Simulation summary

RPBE ΔSCF on r2SCAN+rVV10 geometries predicts that a surface Mo atom (bonded to H and 10 Mo, and to C of the adsorbate; level with the adsorbate-free surface's top heavy atom) beside intact adsorbed C2H4 on Mo(110) (clean surface) (coverage = 0.89/nm2) (remark: at best metastable, as a reacted form is lower) has a core-level Mo 3d5/2 binding energy (from the Fermi level, calibrated to one measured line) of 227.71 eV and a core-level Mo 3d5/2 binding-energy shift (relative to the substrate's own line) of -0.19 eV.